Calculated properties

MACE-MPA-0 (machine-learned potential) run on monoclinic Sc₅In₂N₇ in No. 12 finished: ΔEf = -1.31 eV atom⁻¹
PBE run on LaRhSi3 in I4mm, +3.6% shear strain between [100] and [001] finished: lowest zone-centre optic mode frequency (negative when imaginary) = 122.9 cm^-1
MACE-MPA-0 (machine-learned potential) run on trigonal VNbN₂ in No. 164 finished: lowest zone-centre optic mode frequency (negative when imaginary) = 118.2 cm^-1
r²SCAN run on tetragonal Ge₃C in No. 115 finished: compression modulus = 106 GPa